DFT results

Q: What does rev-vdW-DF2//r2SCAN+rVV10 give for the reaction MoOCl4 → MoOCl3* + Cl* on F-terminated amorphous Al2O3 (7.2 F nm⁻²) (1.11 nm² cell) (remark: r2SCAN+rVV10 missed its lab check on barriers; includes a rearrangement of the surface; one patch of a glass that a learned potential made; the slab has a lower form)?
A: The surface reaction barrier starting from the adsorbed state is 0.60 eV.

Task: estimate the HSE06 result for YAuAl (Pnma) (r2SCAN structure, axes b < a < c).
Answer: a-axis ρ₀λ figure of merit in the constant-mean-free-path approximation 25.9 ×10⁻¹⁶ Ω m², (ρ₀λ)_b, constant mean free path 11.7 ×10⁻¹⁶ Ω m², ρλ along the c axis at constant λ 23.9 ×10⁻¹⁶ Ω m² and ratio λ/⟨σ⟩ of mean free path to direction-averaged conductivity (constant λ) 18.1 ×10⁻¹⁶ Ω m²

Task: estimate the rev-vdW-DF2 result for the dissociation of Ta(NH)Br* into TaNBr* and H* on N-terminated ε-TaN(10-11) (remark: this method puts whole depositions too far uphill).
Answer: reaction energy for separately adsorbed reactants and products -0.70 eV

Task: estimate the HSE06 on r2SCAN geometries result for the O atom (of those within 4 Å) whose 1s level changes most at an O vacancy (charge 0) in low-density amorphous structure of InGaZnO4 at 5.24 grams per cubic centimetre (remark: such values missed their lab check; a learned potential made the glass; some sites aren't minima in HSE06; some sites include a lasting rearrangement of the glass).
Answer: site-averaged magnitude of C_Q for ¹⁷O (32 sites) 4.22 MHz, minimum magnitude of the ¹⁷O quadrupolar coupling constant C_Q over 32 sites 1.13 MHz, greatest magnitude of C_Q = e²qQ/h for ¹⁷O among 32 sites 6.33 MHz, site-to-site variation in the absolute ¹⁷O quadrupole coupling constant C_Q (1σ, 32 sites) 1.56 MHz, average magnitude of C_Q = e²qQ/h for ¹⁷O over the 4 sites with a bonding environment of 1 Ga and 2 Zn 5.57 MHz and average magnitude of C_Q = e²qQ/h for ¹⁷O over the 3 sites with a bonding environment of 1 Ga and 3 Zn 2.48 MHz

Q: What does PBEsol give for a self-supporting film (orientation (0001), thickness 0.4 nm) of cobalt metal (P63/mmc) (2 atomic layers, 300 K, current along [11-20]) (remark: not checked against measurements)?
A: The G_ball/W (ΔEF = -0.2 eV) is 7.32 G₀/nm, the G_ball/W (ΔEF = -0.1 eV) is 7.10 G₀/nm, the G_ball/W (ΔEF = +0.1 eV) is 6.49 G₀/nm and the G_ball/W (ΔEF = +0.2 eV) is 6.25 G₀/nm.

Q: What does PBEsol give for interstitial S in diamond (carbon) (in the lowest form on its migration path) (remark: the same calculation in r2SCAN missed its lab check)?
A: The P_min (q = 0), lowest principal value of the elastic dipole tensor Pij (P > 0 for expansion) is 23.9 eV, the intermediate eigenvalue of the elastic dipole tensor in charge state 0 (positive for lattice expansion) is 33.1 eV and the highest principal component of the elastic dipole tensor, P_max (charge state 0, positive for expansion of the host) is 85.3 eV.

Task: estimate the r2SCAN with semicore states result for a Zn atom (bonded to 4 O at 2.01 to 2.04 Å) in amorphous ternary oxide containing indium and zinc in a mole ratio of 1 to 5 (defect-free, quenched sample 1) (remark: such values missed their lab check; a learned potential made the glass).
Answer: C_Q(⁶⁷Zn) -16.4 MHz

Task: estimate the detailed balance with unit sticking on RPBE//rev-vdW-DF2 result for BH2Cl on W(110) (remark: the same calculation in rev-vdW-DF2 missed its lab check on binding energies).
Answer: log10 k_des(200 °C) in s⁻¹ -4.8, log10 k_des(300 °C) in s⁻¹ -1.0 and log10 k_des(400 °C) in s⁻¹ 1.7